Task: estimate the PBEsol+DMFT result for TaFeIrAl [I-4m2].
Answer: highest long-lived on-site d-electron moment in the paramagnetic (PM) phase 1.104 μB and largest instantaneous d-shell magnetic moment 1.897 μB

Task: estimate the DFT (r2SCAN) result for Hf3ZrSe6 [R-3].
Answer: ρ 7.873 g cm⁻³, mean NN distance 2.683 Å, cell length a 6.505 Å, unit cell dimension c 19.00 Å, mean nearest-neighbour (NN) distance of hafnium for a coordination number of 6 2.696 Å and mean nearest-neighbour (NN) distance of zirconium for a coordination number of 6 2.720 Å